Calculated properties

Formula, System, Method, Remark, "Relaxation volume for q = +2, EF at the VBM [Å3]", "Relaxation volume at charge +2, Fermi level at the bottom of the conduction band [Å3]", "Strain derivative of the defect formation energy, dE_f/dε, for biaxial tension in the (001) plane, q = +2, EF at the VBM [meV/%]", "dE_f/dε (uniaxial stress ∥ [100], tensile ε > 0, q = +2, EF = E_VBM) [meV/%]"
rutile germanium oxide, "Mo dopant on a Ge site, lowest-energy configuration for each charge state", DD-r²SCAN, not checked against measurements, 6.5, 23.3, -143, -38